Calculated properties

We ran DFT (LDA) on NiPtAuZn (space group #123) (1 + 1 superlattice) (remark: doubtful: it includes the strain energy of another functional's geometry) and found that its E_form is -0.20 eV per atom.
When Nb₂AlGa (space group #119) (1 + 1 superlattice) is calculated with DFT (r2SCAN), the E_form is -0.36 eV per atom.